Simulation summary

amorphous SiO2 surface bearing 4.1 OH groups per nm², reaction [C2H3O2]* + RuCp2 → C5H5* + [C2H3O2]Ru(C5H5) (RuCp2 = bis(cyclopentadienyl)ruthenium) at a full inhibitor layer of acetic acid (bound by AcOH + OH* → C2H3O2* + H2O; 3.4 per nm²), 1.45 nm² cell
functional: rev-vdW-DF2//r²SCAN+rVV10
remark: not checked against measurements; from a constrained structure, not a true saddle; one patch of a glass that a learned potential made; the slab has a lower form
transition-state energy relative to the separated reactants: 3.21 eV
surface reaction barrier starting from the adsorbed state: 3.79 eV

reaction Hdmpd* → dmpd* + H* on Ru(0001), Hdmpd: 2,4-dimethyl-1,3-pentadiene, dmpd: 2,4-dimethylpentadienyl
functional: harmonic transition-state theory on rev-vdW-DF2
remark: this method missed its lab check on barriers
log10 of the forward rate coefficient in s⁻¹ at 200 °C: 9.5
log10 of the forward rate coefficient in s⁻¹ at 300 °C: 10.1
log10 of the forward rate coefficient in s⁻¹ at 400 °C: 10.5
log10 of the site-normalized backward rate constant in s⁻¹ at unit coverages, 300 °C: 4.1
log10 of the fraction of gas-phase collisions with the surface that lead to reaction at 300 °C: 0.0